formula; space group; method; result
BiNiO3 (bismuth nickelate); R-3; r2SCAN+U; "elastic constant C11 219 GPa; elastic constant C12 130 GPa; elastic constant C13 104 GPa; elastic constant C33 166 GPa; elastic constant C44 59.3 GPa; elastic constant C14 1.0 GPa"
NiCo4; Immm; r2SCAN; "width of the hyperbolic region 0.00 eV; mean imaginary part of the interband dielectric function from 800 to 2500 nm 37"